We ran DFT (LDA) on Cs2Rb2OAt2 in No. 139 and found that its orientationally averaged effective hole mass (harmonic average) is 1.357 m0.
When a (11-20)-oriented Al5P2AsSb2 surface in No. 160 (6.1 Å film) is calculated with DFT-r2SCAN, the surface energy γ is 0.76 J/m2.